Simulation summary

## monoclinic CoAl₂Si₂ (space group C2/m, no. 12)
SCAN results
density of states N(E) averaged over approximately E_F ± 0.2 eV: 0.275 states/eV per atom